{"formula": "cubic magnesium peroxide", "case": "As_{Mg} defect, 1 in 16", "xc": "LDA", "remark": "doubtful: the cell's symmetry or starting geometry may have kept it from a lower structure", "largest spin moment on one atom [μB]": 0.109}
{"formula": "BaMnPtO6", "sg": "P312", "xc": "HISS", "largest spin moment on one atom [μB]": 2.736}
{"formula": "Ti₂VSe₆", "sg": "C2/m, #12", "case": "atomically thin sheet, 1 layer", "xc": "HISS", "largest spin moment on one atom [μB]": 1.839}
{"formula": "Rb₂RhF₆", "sg": "P-3m1, #164", "xc": "AM05", "largest spin moment on one atom [μB]": 0.665}
{"formula": "NaMn3O6", "sg": "C2/m", "case": "(010) surface, 12.6 Å film", "xc": "HSE06", "largest spin moment on one atom [μB]": 3.359}
{"formula": "GdO₂", "sg": "C2/m, #12", "xc": "HSE06", "largest spin moment on one atom [μB]": 6.926}
{"formula": "ZrVO₄", "sg": "C2/m, #12", "xc": "PBEsol", "largest spin moment on one atom [μB]": 0.749}
{"formula": "Hf2VS4Te2", "sg": "C2/m", "case": "sheet, 2 layers", "xc": "HISS", "largest spin moment on one atom [μB]": 1.835}
{"formula": "copper metasilicate", "sg": "Pmma, #51", "xc": "LDA", "remark": "not the ground state", "largest spin moment on one atom [μB]": 0.621}
{"formula": "corundum-type V2O3", "sg": "R-3c", "case": "(10-11) surface, 7.9 Å film", "xc": "HSE06", "largest spin moment on one atom [μB]": 1.986}
{"formula": "Zn₁₇BS₁₈", "sg": "R3m, #160", "xc": "HSEsol", "remark": "doubtful", "largest spin moment on one atom [μB]": 0.029}
{"formula": "iron(001)", "sg": "Fm-3m, #225", "case": "6.8 Å film", "xc": "vdW-DF-C09", "remark": "doubtful", "largest spin moment on one atom [μB]": 2.651}
{"formula": "La₂NiPtO₆(010)", "sg": "P2₁/c, #14", "case": "11.3 Å film", "xc": "r2SCAN+rVV10", "largest spin moment on one atom [μB]": 1.463}
{"formula": "Y₂V₂O₇(110)", "sg": "C2/m, #12", "case": "5.3 Å film", "xc": "HISS", "largest spin moment on one atom [μB]": 0.805}
{"formula": "Ba₂IrMnO₆", "sg": "Fm-3m, #225", "case": "neutral V_{Ir} defect, 40-atom cell", "xc": "r2SCAN", "largest spin moment on one atom [μB]": 3.514}
{"formula": "Ca₆TiO₈", "sg": "Fm-3m, #225", "case": "N_{O} defect (5-fold site), 12.5% N", "xc": "MS-PBEl", "remark": "doubtful: the cells may be in different spin or electronic states, so their differences needn't come from the stated change", "largest spin moment on one atom [μB]": 0.500}